Formula & Space group & Functional & Remark & Result & experimental value \\
\hline
Lu$_3$InO$_6$ & Ia-3 & r2SCAN & - & m$_h$* along the heaviest direction 6.69 mₑ; separation ΔE between the top valence band and the next lower band at the hole band edge 0.03 eV; minimum energy separation to the next conduction band for states near the CBM 2.36 eV; minimum VB1–VB2 splitting over states near the VBM 0.00 eV; energy separation between the CBM and the opposite-spin conduction band edge 0.00 eV; energy separation between the VBM and the opposite-spin valence band edge 0.00 eV & - \\
BaHgSe2 & Pnma & r2SCAN+rVV10 & - & m$_h$* along the heaviest direction 3.45 mₑ; separation ΔE between the top valence band and the next lower band at the hole band edge 0.26 eV; minimum energy separation to the next conduction band for states near the CBM 0.37 eV; minimum VB1–VB2 splitting over states near the VBM 0.13 eV; energy separation between the CBM and the opposite-spin conduction band edge 0.00 eV; energy separation between the VBM and the opposite-spin valence band edge 0.00 eV & - \\
Ba$_2$AsI & R-3m & r2SCAN+rVV10 & - & m$_h$* along the heaviest direction 8.141 mₑ; separation ΔE between the top valence band and the next lower band at the hole band edge 0.08 eV; limited density-of-states mass m$_{de}$ for electrons 1.08 mₑ & - \\
BaAuP & P213 & r2SCAN+rVV10 & - & m$_h$* along the heaviest direction 0.90 mₑ; separation ΔE between the top valence band and the next lower band at the hole band edge 0.08 eV; minimum energy separation to the next conduction band for states near the CBM 0.00 eV; minimum VB1–VB2 splitting over states near the VBM 0.00 eV; valence-band complexity factor 12.7 & - \\
CsSnSe$_3$ & P-1 & r2SCAN+rVV10 & - & m$_h$* along the heaviest direction 4.11 mₑ; separation ΔE between the top valence band and the next lower band at the hole band edge 0.61 eV; minimum energy separation to the next conduction band for states near the CBM 0.77 eV; minimum VB1–VB2 splitting over states near the VBM 0.25 eV; m*$_{max}$ (electrons and holes, all directions) 4.11 mₑ & - \\
hexagonal molybdenum(IV) telluride & - & r2SCAN & - & m$_h$* along the heaviest direction 1.83 mₑ; separation ΔE between the top valence band and the next lower band at the hole band edge 0.45 eV; minimum energy separation to the next conduction band for states near the CBM 0.46 eV; minimum VB1–VB2 splitting over states near the VBM 0.02 eV; ⟨m$_h$*⟩ parallel to the layers (r²SCAN) 1.07 mₑ & - \\
copper monoiodide & P-3m1 & r2SCAN+rVV10 & - & m$_h$* along the heaviest direction 2.99 mₑ; separation ΔE between the top valence band and the next lower band at the hole band edge 0.00 eV; minimum energy separation to the next conduction band for states near the CBM 1.33 eV; minimum VB1–VB2 splitting over states near the VBM 0.00 eV; average in-plane electron effective mass 0.31 mₑ & CuI (γ, F-43m): hole mass 1.4 m_e \\
Cu$_6$SnWS$_8$ & F-43m & r2SCAN & - & m$_h$* along the heaviest direction 1.13 mₑ; separation ΔE between the top valence band and the next lower band at the hole band edge 0.00 eV; minimum energy separation to the next conduction band for states near the CBM 0.59 eV; minimum VB1–VB2 splitting over states near the VBM 0.00 eV; larger of the average electron and hole effective masses 1.13 mₑ & - \\
CuIn$_3$S$_5$ & C222 & a calculation of effective masses (r2SCAN on HSE06+D3's structure, without spin-orbit coupling) & or more & m$_h$* along the heaviest direction 50 mₑ & - \\
orthorhombic LiLaSiS4 & Ama2, orthorhombic & r2SCAN+rVV10 & - & m$_h$* along the heaviest direction 1.63 mₑ; separation ΔE between the top valence band and the next lower band at the hole band edge 0.05 eV; minimum energy separation to the next conduction band for states near the CBM 0.32 eV; minimum VB1–VB2 splitting over states near the VBM 0.01 eV & - \\
α-cristobalite SiO2 & P41212 & r2SCAN & - & m$_h$* along the heaviest direction 2.60 mₑ; separation ΔE between the top valence band and the next lower band at the hole band edge 0.31 eV; minimum energy separation to the next conduction band for states near the CBM 2.96 eV; minimum VB1–VB2 splitting over states near the VBM 0.24 eV; energy separation between the CBM and the opposite-spin conduction band edge 0.00 eV; energy separation between the VBM and the opposite-spin valence band edge 0.00 eV & - \\
CaC2-type barium dioxide & - & r2SCAN & - & m$_h$* along the heaviest direction 5.81 mₑ; separation ΔE between the top valence band and the next lower band at the hole band edge 0.00 eV; minimum energy separation to the next conduction band for states near the CBM 1.69 eV; minimum VB1–VB2 splitting over states near the VBM 0.00 eV; larger of the average electron and hole effective masses 2.94 mₑ; ⟨m*⟩(heavier carrier)/⟨m*⟩(lighter carrier) 5.12 & - \\
silver monoiodide & Cmcm & r2SCAN+rVV10 & - & m$_h$* along the heaviest direction 18.65 mₑ; separation ΔE between the top valence band and the next lower band at the hole band edge 0.30 eV; minimum energy separation to the next conduction band for states near the CBM 0.00 eV; minimum VB1–VB2 splitting over states near the VBM 0.20 eV & - \\
Tl$_2$Pb$_2$Ge$_2$O$_7$ & P-3m1 & r2SCAN & - & m$_h$* along the heaviest direction 3.40 mₑ; separation ΔE between the top valence band and the next lower band at the hole band edge 0.33 eV; minimum energy separation to the next conduction band for states near the CBM 1.35 eV; minimum VB1–VB2 splitting over states near the VBM 0.00 eV; energy separation between the CBM and the opposite-spin conduction band edge 0.00 eV; energy separation between the VBM and the opposite-spin valence band edge 0.00 eV & - \\
MoAsTe$_2$ & P-3m1 & r2SCAN & or more & m$_h$* along the heaviest direction 50 mₑ & - \\
BaSiN$_2$ & Cmce & r2SCAN & - & m$_h$* along the heaviest direction 5.56 mₑ; separation ΔE between the top valence band and the next lower band at the hole band edge 0.38 eV; minimum energy separation to the next conduction band for states near the CBM 0.00 eV; minimum VB1–VB2 splitting over states near the VBM 0.19 eV; energy separation between the CBM and the opposite-spin conduction band edge 0.00 eV; energy separation between the VBM and the opposite-spin valence band edge 0.00 eV & - \\